Simulation summary

gaseous RhCp(CO)(py), name: carbonyl(cyclopentadienyl)(pyridine)rhodium
functional: ωB97M-V//ωB97X-D3(BJ)
positive-ion energy change on relaxing from the neutral's geometry: -0.28 eV
energy of the optimised anion relative to the vertically formed anion: -0.17 eV

gaseous Si2Me6, name: hexamethyldisilane
functional: ωB97M-V//ωB97X-D3(BJ)
positive-ion energy change on relaxing from the neutral's geometry: -0.86 eV

gaseous Hf(MeCp)2Me, name: methylbis(methylcyclopentadienyl)hafnium
functional: ωB97M-V//ωB97X-D3(BJ)
positive-ion energy change on relaxing from the neutral's geometry: -0.06 eV

gaseous ZrCpF3, name: (cyclopentadienyl)trifluorozirconium
functional: ωB97M-V//ωB97X-D3(BJ)
positive-ion energy change on relaxing from the neutral's geometry: -0.52 eV